Q: What does HSE give for Cu substituting for Fe in Zr4FeNi (space group I422) (1 in 4)?
A: The mean density of states in a window of roughly ±0.4 eV centred on E$_{F}$ is 0.746 states/eV per atom.

Q: What does DD-RSH-CAM give for Ge substituting for Bi in BiGaO3 (space group Pmc21) (1 in 6)?
A: The calculated HOMO-LUMO energy gap ΔE$_{HL}$ is 2.094 eV, the total spin magnetic moment of the cell is 1 μB and the largest single-site spin moment (m$_{max}$) is 0.181 μB.

Q: What does MACE-MPA-0 (machine-learned potential) give for Mg$_{2}$Ru$_{2}$Sn (space group No. 127)?
A: The average volume per atom is 18.3 Å³ per atom.

Q: What does PET-OMAD-S (machine-learned potential) give for the (1 1 0) face of TiRuRhAl (space group No. 216) (10.6 Å film)?
A: The surface energy per unit area is 2.47 J m-2.

Task: estimate the HSE result for neutral Ni on the Pt site (NiPt) in CoPtNi$_{2}$ (space group No. 119) (32-atom cell).
Answer: total spin magnetic moment of the cell 35.67 μB and largest single-site spin moment (m$_{max}$) 2.367 μB

Task: estimate the HSE12s result for V$_{8}$Ru (space group No. 139).
Answer: mean density of states in a window of roughly ±0.4 eV centred on E$_{F}$ 1.001 states/eV per atom

Task: estimate the DFT-LDA result for Ca$_{2}$AlSi (space group No. 38).
Answer: calculated energy band gap 0.00 eV

Task: estimate the HSE result for InGa$_{6}$As$_{7}$ (space group No. 8).
Answer: calculated max. energy gap near E$_{F}$ 0.898 eV and calculated HOMO-LUMO energy gap ΔE$_{HL}$ 0.898 eV